Compound & Theory & Mean linear thermal expansion from 300 to 1000 K by HSE06 [10⁻⁶/K] & Mean linear thermal expansion at 300 K by HSE06 [10⁻⁶/K] & Mean Grüneisen parameter at 300 K by HSE06 & Thermal pressure coefficient at 300 K by HSE06 [MPa/K] \\
\hline
calcium ferrite (CaFe$_2$O$_4$) & hybrid HSE06, quasi-harmonic to first order & 12.33 & 10.8 & 1.84 & 5.67 \\